Ge-substituted Hf₀.₇₅Zr₀.₂₅O₂ (monoclinic, P21/c) with a Ge cation fraction of 6.25%, stress-free, one quasi-random Hf23Zr7Ge2O64 cell / r²SCAN+rVV10 (remark: not checked against measurements) / tr(ε_∞)/3 4.62
monoclinic HfO₂, space group P21/c, with Ba on 6.25% and Ta on 12.5% of cation sites, stress-free, one quasi-random Hf26Ta4Ba2O64 cell / DFT-LDA (remark: not checked against measurements) / tr(ε_∞)/3 5.13
monoclinic (P21/c) HfO2 with Al on 3.12% of the cation sites and P on 3.12% of the cation sites, stress-free, one quasi-random Hf30AlPO64 cell / DFT (PBEsol) (remark: not checked against measurements) / tr(ε_∞)/3 4.85
polar orthorhombic (Pca21) ZrO2 with Ba on 6.25% of the cation sites and Ta on 12.5% of the cation sites, stress-free, one quasi-random Zr26Ta4Ba2O64 cell / DFT (PBEsol) (remark: not checked against measurements) / tr(ε_∞)/3 5.60
Sc/W co-doped tetragonal Hf₀.₅Zr₀.₅O₂ (P42/nmc) with 12.5% Sc and 6.25% W on the cation sites, stress-free, one quasi-random Hf13Zr13Sc4W2O64 cell / DFT (PBEsol) (remark: not checked against measurements; the tetragonal cell is distorted, and is tetragonal only on average) / tr(ε_∞)/3 5.37
polar orthorhombic (Pca21) Hf₀.₅Zr₀.₅O₂ with Y on 9.38% of the cation sites and V on 9.38% of the cation sites, stress-free, one quasi-random Hf13Zr13Y3V3O64 cell / HSE06 hybrid DFT (remark: not checked against measurements; the polar phase is strongly distorted) / tr(ε_∞)/3 4.59
cation-anion co-doped m-ZrO₂ (P21/c), Sc on 6.25% of cation sites, Cl on 3.12% of anion sites, stress-free, one quasi-random Zr30Sc2O62Cl2 cell / DFT (PBEsol) (remark: not checked against measurements) / tr(ε_∞)/3 5.38
polar orthorhombic (Pca21) ZrO₂ with La on 12.5% of the cation sites and W on 6.25% of the cation sites, stress-free, one quasi-random Zr26La4W2O64 cell / r2SCAN meta-GGA (remark: not checked against measurements) / tr(ε_∞)/3 5.02
monoclinic Hf₀.₅Zr₀.₅O₂, space group P21/c, with Ca on 6.25% and Ta on 12.5% of cation sites, stress-free, one quasi-random Hf13Zr13Ta4Ca2O64 cell / HSE06 hybrid DFT (remark: not checked against measurements) / tr(ε_∞)/3 4.41
Lu-doped tetragonal (P42/nmc) HfO₂ with Lu on 6.25% of cation sites and compensating vacancies on 1.56% of O sites, clamped to the polar phase's (111) plane at 0% biaxial strain, in its own lowest orientation, one quasi-random Hf30Lu2O63 cell / DFT (PBEsol) (remark: not checked against measurements; the tetragonal cell is distorted, and is tetragonal only on average) / tr(ε_∞)/3 5.09
Al-doped tetragonal (P42/nmc) Hf₀.₂₅Zr₀.₇₅O₂ with Al on 6.25% of cation sites and compensating vacancies on 1.56% of O sites, stress-free, one quasi-random Zr23Hf7Al2O63 cell / DFT (PBEsol) (remark: not checked against measurements; the cell is held, and may deform if free) / tr(ε_∞)/3 5.34
polar orthorhombic (Pca21) Hf₀.₅Zr₀.₅O₂ with Al on 3.12% of the cation sites and P on 3.12% of the cation sites, stress-free, one quasi-random Hf15Zr15AlPO64 cell / DFT (PBEsol) (remark: not checked against measurements) / tr(ε_∞)/3 5.17
tetragonal (P42/nmc) HfO2 with Al on 12.5% of the cation sites and Mo on 6.25% of the cation sites, stress-free, one quasi-random Hf26Al4Mo2O64 cell / r²SCAN+rVV10 (remark: not checked against measurements; the tetragonal cell is distorted, and is tetragonal only on average) / tr(ε_∞)/3 4.74
Pca2₁ Hf₀.₅Zr₀.₅O₂ with 3.12% Sc on cation sites and 1.56% H on anion sites, stress-free, one quasi-random Zr16Hf15ScO63H cell / r²SCAN+rVV10 (remark: not checked against measurements) / tr(ε_∞)/3 4.90
polar orthorhombic (Pca21) ZrO2 with Ba on 3.12% of the cation sites and Mo on 3.12% of the cation sites, stress-free, one quasi-random Zr30BaMoO64 cell / DFT (PBEsol) (remark: not checked against measurements) / tr(ε_∞)/3 5.64
ZrO₂ in the tetragonal P42/nmc structure with Y replacing 6.25% of the cations and Cl replacing 3.12% of the anions, stress-free, one quasi-random Zr30Y2O62Cl2 cell / HSE06 hybrid DFT (remark: not checked against measurements; the tetragonal cell is distorted, and is tetragonal only on average) / tr(ε_∞)/3 4.63
Sc/Mo co-doped tetragonal HfO₂ (P42/nmc) with 12.5% Sc and 6.25% Mo on the cation sites, stress-free, one quasi-random Hf26Sc4Mo2O64 cell / r²SCAN+rVV10 (remark: not checked against measurements; the tetragonal cell is distorted, and is tetragonal only on average) / tr(ε_∞)/3 4.90
monoclinic HfO₂, space group P21/c, with Mg on 3.12% and W on 3.12% of cation sites, stress-free, one quasi-random Hf30MgWO64 cell / r2SCAN meta-GGA (remark: not checked against measurements) / tr(ε_∞)/3 4.59
Ga-doped tetragonal (P42/nmc) ZrO₂ with Ga on 12.5% of cation sites and compensating vacancies on 3.12% of O sites, clamped to the polar phase's (111) plane at 0% biaxial strain, in its own lowest orientation, one quasi-random Zr28Ga4O62 cell / DFT (PBEsol) (remark: not checked against measurements; the tetragonal cell is distorted, and is tetragonal only on average) / tr(ε_∞)/3 5.37
tetragonal Hf₀.₅Zr₀.₅O₂ in P42/nmc with Gd at 6.25% and Si at 3.12% of the cation sites and O vacancies at 1.56% of the O sites for charge neutrality, stress-free, one quasi-random Zr15Hf14Gd2SiO63 cell / r²SCAN+rVV10 (remark: not checked against measurements) / tr(ε_∞)/3 4.83
polar orthorhombic (Pca21) Hf₀.₅Zr₀.₅O₂ with Y on 6.25% of the cation sites and W on 3.12% of the cation sites, stress-free, one quasi-random Zr15Hf14Y2WO64 cell / r2SCAN meta-GGA (remark: not checked against measurements) / tr(ε_∞)/3 4.89
Tb-doped tetragonal (P42/nmc) Hf₀.₅Zr₀.₅O₂ with Tb on 18.8% of cation sites and compensating vacancies on 4.69% of O sites, stress-free, one quasi-random Hf13Zr13Tb6O61 cell / r²SCAN+rVV10 (remark: not checked against measurements; the tetragonal cell is distorted, and is tetragonal only on average; nearer to cubic than to tetragonal) / tr(ε_∞)/3 4.76
HfO₂ in the tetragonal P42/nmc structure with S substituted on 3.12% of the anion sites, stress-free, Hf32O62S2 cell / r2SCAN meta-GGA (remark: not checked against measurements; the tetragonal cell is distorted, and is tetragonal only on average) / tr(ε_∞)/3 4.87
Ge/Ce co-doped tetragonal Hf₀.₅Zr₀.₅O₂ (P42/nmc) with 6.25% Ge and 6.25% Ce on the cation sites, stress-free, one quasi-random Hf14Zr14Ge2Ce2O64 cell / DFT (PBEsol) (remark: not checked against measurements) / tr(ε_∞)/3 5.53